Computed values

CoNi2CuSn4 (P3m1)
functional: HSE
computed E_gap: 0.00 eV

RuRh4Ni5 (P3m1, trigonal)
functional: DFT-LDA
magnetic moment per atom: 0.34 μB per atom